Calculated properties

- reaction Ru(EtCp)2* → Ru(cyclo[C(CHCH3)CHCHCHCH])(EtCp)* + H* on Al-terminated RuAl(100) precovered with 22.3 Ru per nm², periodic surface cell of 1.61 square nanometres: r²SCAN+rVV10//rev-vdW-DF2 (remark: the same calculation in rev-vdW-DF2 missed its lab check on clean surfaces' barriers; may include the slab's own magnetism; the search may have missed a lower arrangement of the layer; it binds differently on the clean surface) TS energy shift, covered minus clean surface, gas-referenced -5.63 eV
- Mo(C$_{6}$H$_{6}$)$_{2}$* → Mo(C$_{6}$H$_{6}$)* + C$_{6}$H$_{6}$* on tetragonal MoSi$_{2}$(112) (Si-terminated) with 6.1 Cl/nm² preadsorbed, periodic surface cell of 1.65 square nanometres: rev-vdW-DF2 (remark: this method missed its lab check on clean surfaces' barriers; the barrier may be too high, as the path starts above the reactants' lowest state; the surface itself rearranges; the layer rearranges into a higher form than its reference, and a lower one may exist; the search may have missed a lower arrangement of the layer; may include a further rebuilding of the surface; the clean surface's value is doubtful; only an estimate, as no saddle converged) TS energy shift, covered minus clean surface, gas-referenced 0.20 eV
- reaction AlH3(N(CH3)3)* → AlH3* + N(CH3)3* on Ir(111) precovered with 3.1 acac per nm², 1.61 nm² cell, acac: acetylacetonate: RPBE//rev-vdW-DF2 (remark: the layer has a lower arrangement that the search missed; the barrier may be far too high, as the path may not begin at the reactant's lowest pose; the layer rearranges into a higher form than its reference, and a lower one may exist; the search may have missed a lower arrangement of the layer; only an estimate, as no saddle converged; the clean surface's cell may differ in width; the clean surface's value is doubtful) TS energy shift, covered minus clean surface, gas-referenced 1.05 eV
- the reaction AlI3* → AlI2* + I* on Al/Ir-terminated IrAl(110) precovered with 15.6 Ir per nm², 1.02 nm² cell: optB88-vdW//rev-vdW-DF2 (remark: the same calculation in rev-vdW-DF2 missed its lab check on clean surfaces' barriers; the clean surface's value is doubtful) TS energy shift, covered minus clean surface, gas-referenced -0.16 eV